DFT results

Calculations on the (11-20) surface of KLaSSe in R3m (8.6 Å film) with r2SCAN+SOC yield an E_vac − E_CBM of 1.90 eV.
Calculations on neutral zinc on the chromium site (ZnCr) in ZnIr2Cr in P4/mmm (32-atom supercell, elemental reference states) with HSE06 (remark: doubtful: it includes the strain energy of another functional's geometry) yield an energy of formation of -0.32 eV.